crystal, symmetry, method, result
KGdCuO3, C2/m, r2SCAN, mean Gd spin moment together with the spin it induces in its surroundings 6.99 μB; mean Cu spin moment together with the spin it induces in its surroundings 0.61 μB
F₃KOV, "C2/m, #12", r²SCAN+U, mean V spin moment together with the spin it induces in its surroundings 1 μB
F₅FeSc, "P2₁/c, #14", r²SCAN+U, mean Fe spin moment together with the spin it induces in its surroundings 4 μB
Tutton salt Rb₂Mn(SO₄)₂·6H₂O, -, r²SCAN+U, mean Mn spin moment together with the spin it induces in its surroundings 5 μB
Ca₂HfO₆V, "P2₁/c, #14", r²SCAN+U, mean V spin moment together with the spin it induces in its surroundings 1 μB
FeMoNbO₆, "P4₂nm, #102", r²SCAN+U, mean Fe spin moment together with the spin it induces in its surroundings 4 μB; mean Mo spin moment together with the spin it induces in its surroundings 1 μB
Li2CrVO4, C2/m, r2SCAN, mean Cr spin moment together with the spin it induces in its surroundings 2.87 μB; mean V spin moment together with the spin it induces in its surroundings 1.87 μB
BiO₆RuSb, "P3̄1c, #163", r2SCAN, mean Ru spin moment together with the spin it induces in its surroundings 2 μB
Cs₂MnO₈Sn₃, "R3m, #160", r²SCAN+U, mean Mn spin moment together with the spin it induces in its surroundings 5 μB
MnO₆TaZn₂, "P1, #1", r²SCAN+U, mean Mn spin moment together with the spin it induces in its surroundings 4 μB
C₇H₁₇Br₂MnNO₄, "P2₁, #4", r²SCAN+rVV10, mean Mn spin moment together with the spin it induces in its surroundings 5 μB
VAsO4, P21/c, r2SCAN, mean V spin moment together with the spin it induces in its surroundings 2 μB
O₇P₂W, "P2₁, #4", r²SCAN+U, mean W spin moment together with the spin it induces in its surroundings 2 μB
GeMgMnO₄, "Imma, #74", r2SCAN, mean Mn spin moment together with the spin it induces in its surroundings 4.95 μB
CoGaCrO4, P4122, r2SCAN, mean Co spin moment together with the spin it induces in its surroundings 2.94 μB; mean Cr spin moment together with the spin it induces in its surroundings 2.94 μB
Mg₆O₈VZn, "P4/mmm, #123", r2SCAN, mean V spin moment together with the spin it induces in its surroundings 2.95 μB
AuCrGeSe₃, "Cmcm, #63", r2SCAN, mean Cr spin moment together with the spin it induces in its surroundings 3 μB
CuTe₄Ti₂, "Fd3̄m, #227", r2SCAN, mean Ti spin moment together with the spin it induces in its surroundings 0.52 μB
CsKO₄Ru, "P2₁/m, #11", r2SCAN, mean Ru spin moment together with the spin it induces in its surroundings 2 μB
FeMg₁₄NiO₁₆, "Pmmm, #47", r2SCAN, mean Ni spin moment together with the spin it induces in its surroundings 1.87 μB; mean Fe spin moment together with the spin it induces in its surroundings 3.88 μB
Nb4FeC2, Cmcm, r2SCAN, mean Fe spin moment together with the spin it induces in its surroundings 1.71 μB
Cl₈Co₂CsK, "P1̄, #2", r²SCAN+U+rVV10, mean Co spin moment together with the spin it induces in its surroundings 4 μB
CrCsO₈P₂, "C2/m, #12", r2SCAN, mean Cr spin moment together with the spin it induces in its surroundings 1 μB
BrEuHS, "P6₃mc, #186", r²SCAN+U, mean Eu spin moment together with the spin it induces in its surroundings 6.98 μB
CuK₆O₈Si₂, "P1̄, #2", r²SCAN+U, mean Cu spin moment together with the spin it induces in its surroundings 1 μB
CuRh₂Sb, "Fm3̄m, #225", r2SCAN, mean Rh spin moment together with the spin it induces in its surroundings 0.10 μB
Rh2SbO6, P42/mnm, r2SCAN, mean Rh spin moment together with the spin it induces in its surroundings 0.49 μB
CsCrV2O7, P2/c, r²SCAN+U, mean Cr spin moment together with the spin it induces in its surroundings 3 μB
AgF₆Ge, "C2/m, #12", r²SCAN+rVV10, mean Ag spin moment together with the spin it induces in its surroundings 1 μB
MgMnS₂, "R3m, #160", r2SCAN, mean Mn spin moment together with the spin it induces in its surroundings 4.88 μB
Ti3Mn2Ga3, P-62m, r2SCAN, mean Mn spin moment together with the spin it induces in its surroundings 1.79 μB
EuNb₂O₉Ra₃, "P3̄m1, #164", r²SCAN+U, mean Eu spin moment together with the spin it induces in its surroundings 6.99 μB